Computed values

Compound; Space group; System; Method; Result
HfTiSe4; Pc; (010) surface, 19.4 Å film; DFT (r2SCAN); calculated E_gap 0.45 eV
Sc2GaAl3N6; C2/m; -; HSE03; calculated E_gap 2.80 eV
Nb2AsP(010) slab; Imm2; t_film = 3.4 Å; RPBE; ionisation energy 4.72 eV
TaNbTe8; P422; neutral Nb vacancy, 40-atom cell, from the pure elements; DFT (PBEsol); formation energy E_f 2.26 eV